First-principles data

At the RPBE//r2SCAN+rVV10 level, the reaction Ga(CH3)3(g) → Ga(CH3)2* + CH3* (dissociative adsorption; Ga(CH3)2 goes to the As atom and CH3 to the Ga atom) at two bonded surface atoms (bare Ga and bare As) on clean GaAs(111)A-2×2 (1.66 nm² cell) (remark: r2SCAN+rVV10 missed its lab check on barriers) shows an Ea (relative to the adsorbed state) of 0.29 eV, an apparent activation energy (TS relative to the separated reactants) of 0.57 eV, a reverse barrier of 0.55 eV and a max(Ej − Ei) over all states i and later states j of the reaction path of 0.57 eV.
According to HSE06-D3(BJ)//r2SCAN+rVV10, the reaction Si2Cl6(g) → Si2Cl5* + Cl* (dissociative adsorption) at the two atoms of one dimer (bare Ge and bare Ge) on otherwise H-covered Ge(001)-2×1 (2.56 nm² cell) (remark: r2SCAN+rVV10 missed its lab check on barriers; a barrierless path may exist) has an Ea (relative to the adsorbed state) of 0.44 eV, an apparent activation energy (TS relative to the separated reactants) of -0.33 eV, a reverse barrier of 1.91 eV and a max(Ej − Ei) over all states i and later states j of the reaction path of 0.44 eV.
At the r2SCAN+rVV10 level, the reaction W(CO)6 → W(CO)5* + CO (neutral ligand's displacement) on monoclinic HfO2(-111) with hydroxyl coverages of 2.3 OH/nm² (terminal) and 2.3 OH/nm² (bridging) (surface supercell of 1.31 nm²) (remark: not checked against measurements; a more strongly bound state lies off this path; the barrier may be largely the molecule's release from another site) shows an Ea (relative to the adsorbed state) of 1.35 eV and a ΔE‡_overall, largest rise from any state to a subsequent one, desorption step included of 1.35 eV.
According to HSE06-D3(BJ)//r2SCAN+rVV10 with a CCSD(T) cluster correction, the etch step (*O)3Si(OSi(CH3)3) + HF(g) + HF(g) → (*O)2SiF(OSi(CH3)3) + *OH + HF(g) (HF breaking the Si-O back bond, with a second HF as the proton's relay) on silylated a-SiO2 (OSiMe3: 2.1 nm⁻², OH: 2.1 nm⁻²) (reaction site: Si, initial bonds to O: 1.60, 1.60, 1.66 and 1.66 Å, bond broken: 1.66 Å, cell area: 1.45 nm²) (remark: r2SCAN+rVV10 missed its lab check on barriers; one patch of a glass that a learned potential made; one site of one small amorphous model; the reference surface relaxed to a lower form) has a forward barrier from the adsorbed state of 1.18 eV, an E(TS) − E(separated reactants) of 0.32 eV and an energy barrier for the back reaction from the adsorbed product complex of 1.56 eV.
According to HSE06-D3(BJ)//r2SCAN+rVV10, the reaction CH3(g) + H* → CH4(g) (abstraction by a radical) at a surface Ge atom next to Si on H-saturated Si(001)-(2×1) surface (simulation cell of area 2.36 nm²) (remark: r2SCAN+rVV10 missed its lab check on barriers) has a forward barrier from the adsorbed state of 0.05 eV, a ΔE‡ relative to separated reactants of -0.11 eV, a back-reaction barrier from the surface-bound products of 1.62 eV and an effective activation barrier E_eff (maximum height of any state above any preceding state, desorption included) of 0.17 eV.
At the HSE06-D3(BJ)//r2SCAN+rVV10 level, the reaction N-SiH2Cl* + H → N-SiH2* + HCl (ligand's removal by a hydrogen atom; following N-H* + SiH2Cl2 → N-SiH2Cl* + HCl; the grafted Si is bonded to one NH of the surface) on NH2/NH-terminated β-Si3N4(0001) (6.0 NH2 nm⁻², 6.0 NH nm⁻²) (surface supercell of 1.50 nm²) (remark: not checked against measurements; a lower path may exist) shows an Ea (relative to the adsorbed state) of 0.73 eV, an apparent activation energy (TS relative to the separated reactants) of 0.68 eV, a reverse barrier height with respect to the products in their adsorbed state of 0.40 eV and a ΔE‡_overall, largest rise from any state to a subsequent one, desorption step included of 0.73 eV.
At the ωB97M-V//r2SCAN+rVV10 level, the ligand transfer F* + Hhfac → hfac* + HF, which hands hfac to a top Ca atom (originally bonded to 7 F) on CaF2(111) (1.52 nm² cell) (remark: r2SCAN+rVV10 missed its lab check on barriers; a lower path may exist; no saddle was found) shows an activation energy Ea, referenced to the adsorbed state of 1.02 eV.
According to ωB97M-V//r2SCAN+rVV10, the etch step *Zn + *SH + HCl(g) → *Zn-Cl + H2S(g) (HCl turning SH into H2S; once the site has reacted with 1 HCl) on bare zinc-blende ZnS(110) (1.22 nm² cell) (remark: not checked against measurements; a barrierless path may exist) has an activation energy Ea, referenced to the adsorbed state of 0.87 eV and an energy of the transition state relative to the isolated reactants of 0.32 eV.
According to rev-vdW-DF2//r2SCAN+rVV10, the reaction C3H8(g) → CH(CH3)2* + H* (dissociative adsorption; CH(CH3)2 goes to the Ga atom and H to the N atom) at two bonded surface atoms (bare Ga and bare N) on pristine GaN(11-20) (simulation cell of area 1.14 nm²) (remark: r2SCAN+rVV10 missed its lab check on barriers; a lower path may exist) has a forward barrier from the adsorbed state of 1.62 eV, a ΔE‡ relative to separated reactants of 1.21 eV, a reverse barrier of 1.96 eV and an overall barrier Eb (biggest climb from any state to a downstream state in the energy diagram) of 1.62 eV.
At the RPBE//r2SCAN+rVV10 level, the reaction O-SnI3* + H2O → O-SnI2(OH)* + HI (co-reactant's ligand exchange; following O-H* + SnI4 → O-SnI3* + HI; the grafted Sn is bonded to one O and one OH of the surface) on hydroxylated bixbyite In2O3(111), with 3.4 bridging OH per nm² (1.78 nm² cell) (remark: r2SCAN+rVV10 missed its lab check on barriers; a higher saddle may lie on the way; a lower path may exist; the barrier may be largely the molecule's release from another site) shows an Ea (relative to the adsorbed state) of 1.38 eV, an apparent activation energy (TS relative to the separated reactants) of 0.95 eV, a reverse barrier height with respect to the products in their adsorbed state of 0.19 eV and a ΔE‡_overall, largest rise from any state to a subsequent one, desorption step included of 1.38 eV.
According to r2SCAN+rVV10, the reaction Si-O + H2 → Si-H + H-O of one molecule with one Si-O bond in MgSiO3 in non-crystalline form (single typical site, bond length 1.63 Å, target Si coordination: 4 O, leaving O coordination: 1 Si and 2 Mg, angles to the bond at O: 117°, 125°) (remark: barely checked against measurements; a learned potential made the glass; other bonds change too; probably about 0.2 eV too low, to judge by coupled cluster on molecules; the search is unsure in glasses with a metal; the highest of 3 saddles; includes the molecule's move from another atom, where it may react more easily; a higher saddle may lie on the way) has a transition-state energy above the molecule's lowest state beside the bond of 2.09 eV.
At the r2SCAN+rVV10 level, the ligand transfer O* + Hacac → O-H* + acac*, which hands acac to a top Ni atom (originally bonded to 5 O) on NiO(100) at zero adsorbate coverage (cell area 1.38 nm²) (remark: not checked against measurements; no saddle was found; the barrier from the intact adsorbed state is unknown) shows a reaction barrier with respect to the path's starting point of 0.00 eV.
At the r2SCAN+rVV10 level, the reaction CH3* + H* → CH4(g) (recombinative desorption) at the two atoms of one dimer (C-CH3 and C-H) on diamond(001)-2x1, H-covered except at the site (surface supercell of 1.01 nm²) (remark: this method missed its lab check on barriers; a higher saddle may lie on the way; the saddle covers only part of the step) shows a forward activation energy of 3.92 eV and a reverse barrier height with respect to the products in their adsorbed state of 1.05 eV.
According to rev-vdW-DF2//r2SCAN+rVV10, the reaction I* + H* → HI(g) (recombinative desorption) at an adatom and the nearest rest atom (Si-I and Si-H) on otherwise clean 2×2 adatom reconstruction of Si(111) (surface supercell of 1.54 nm²) (remark: r2SCAN+rVV10 missed its lab check on barriers; no saddle was found) has a forward activation energy of 2.47 eV.
According to RPBE//r2SCAN+rVV10, the etch step XeF2(g) → F (on 1 Pt) + XeF (on 1 Pt) (XeF2 breaking its Xe-F bond) on clean Pt(111) (cell area 1.07 nm²) (remark: not checked against measurements; a structure isn't fully relaxed; its electronic state is in doubt) has an activation energy Ea, referenced to the adsorbed state of 0.12 eV, an energy of the transition state relative to the isolated reactants of 0.36 eV, a reverse barrier of 0.80 eV and a largest cumulative energy rise between any state and a later one on the reaction pathway of 0.36 eV.
At the HSE06-D3(BJ)//r2SCAN+rVV10 level, the reaction O-H* + Ta(NtBu)(NEt2)3 → O-Ta(NtBu)(NEt2)2* + HNEt2 (first ligand exchange) on hydroxylated monoclinic ZrO2(001), with 7.5 bridging OH per nm² (1.07 nm² cell) (remark: r2SCAN+rVV10 missed its lab check on barriers; a lower path may exist; crowded by its periodic images) shows an Ea (relative to the adsorbed state) of 0.43 eV, an apparent activation energy (TS relative to the separated reactants) of -1.44 eV and a reverse barrier height with respect to the products in their adsorbed state of 0.62 eV.
At the HSE06-D3(BJ)//r2SCAN+rVV10 level, the reaction H2O(g) + C2H5* → OH* + C2H6(g) (exchange with a surface group; the molecule's H atom bonds to the surface group's C atom, and the rest of the molecule stays on the surface) at a surface Al atom on AlN(0001) that is otherwise H-covered (H on three top atoms in four, a neighbouring Al bears H, 1.00 nm² cell) (remark: not checked against measurements; the surface rearranged as it relaxed) shows a forward barrier from the adsorbed state of 1.12 eV, a ΔE‡ relative to separated reactants of -0.96 eV and a back-reaction barrier from the surface-bound products of 1.23 eV.
According to r2SCAN+rVV10, the reaction AlMe3 → AlMe2* + Me* (dissociative adsorption) on clean Nb(110) (surface supercell of 1.23 nm²) (remark: this method missed its lab check on barriers) has an Ea (relative to the adsorbed state) of 0.10 eV, an apparent activation energy (TS relative to the separated reactants) of -2.34 eV and a reverse barrier of 0.47 eV.
According to RPBE//r2SCAN+rVV10, the ligand transfer F* + BBr3 → Br* + BFBr2, which hands Br to a top Ga atom (originally bonded to 5 F) on GaF3(01-12) at its fivefold site (2.01 nm² cell) (remark: r2SCAN+rVV10 missed its lab check on barriers; a lower path may exist; the saddle may be that of another motion) has an activation energy Ea, referenced to the adsorbed state of 0.04 eV, an energy of the transition state relative to the isolated reactants of 0.11 eV and an energy barrier of the back reaction from the adsorbed products of -0.03 eV.
At the RPBE//r2SCAN+rVV10 level, the etch step CH2F2(g) → CH2F (on 1 As) + F (on 1 In) (CH2F2 breaking its C-F bond) on uncovered InAs (110) crystal face (in-plane cell area of 1.57 nm²) (remark: not checked against measurements) shows a forward barrier from the adsorbed state of 1.09 eV, an E(TS) − E(separated reactants) of 1.15 eV, a reverse barrier of 1.40 eV and an overall forward barrier (maximum energy rise between any two states in reaction order) of 1.15 eV.
According to r2SCAN+rVV10, the reaction O-H* + InCp → O-In* + CpH (first ligand exchange) on hydroxylated (0001) surface of wurtzite-type ZnO, bearing 5.6 bridging OH groups per square nanometre (surface supercell of 1.08 nm²) (remark: this method missed its lab check on barriers; the polar slab has an unscreened field) has an Ea (relative to the adsorbed state) of 1.20 eV, an apparent activation energy (TS relative to the separated reactants) of -0.20 eV, a reverse barrier height with respect to the products in their adsorbed state of 0.29 eV and a ΔE‡_overall, largest rise from any state to a subsequent one, desorption step included of 1.43 eV.
According to RPBE//r2SCAN+rVV10, the ligand transfer F* + Al(CH3)2(OCH3) → OCH3* + AlF(CH3)2, which hands OCH3 to a top La atom (originally bonded to 9 F) on LaF3(0001) (1.33 nm² cell) (remark: r2SCAN+rVV10 missed its lab check on barriers; a higher saddle may lie on the way; a lower path may exist; other bonds change too) has an activation energy Ea, referenced to the adsorbed state of 1.08 eV, an energy of the transition state relative to the isolated reactants of 0.19 eV, an energy barrier of the back reaction from the adsorbed products of 0.84 eV and a max_(i<j) (Ej − Ei) along the reaction path, including desorption of 1.08 eV.
At the RPBE//r2SCAN+rVV10 level, the etch step SF6(g) → 2 F (each on 1 Ti) + SF4 (on 1 Ti), where the SF4 is held only through its F, with no bond from its S to the surface (SF6 breaking its S-F bond) on bare TiC(100) (1.21 nm² cell) (remark: not checked against measurements; a lower path may exist) shows an activation energy Ea, referenced to the adsorbed state of 0.24 eV, an energy of the transition state relative to the isolated reactants of 0.45 eV, a reverse barrier of 2.70 eV and a largest cumulative energy rise between any state and a later one on the reaction pathway of 0.45 eV.
According to HSE06-D3(BJ)//r2SCAN+rVV10, the etch step CH2F2(g) → CH2F (on 1 Cu) + F (on 1 Cu), with the surface's Cu-Cu and Cu-Cu formed (CH2F2 breaking its C-F bond) on uncovered Cu2O (111) crystal face (in-plane cell area of 1.24 nm²) (remark: not checked against measurements; a higher saddle may lie on the way; the saddle covers only a later part of the step; the surface is metastable, as it has a lower form) has a forward barrier from the adsorbed state of 1.73 eV, an E(TS) − E(separated reactants) of 1.36 eV and an overall forward barrier (maximum energy rise between any two states in reaction order) of 1.73 eV.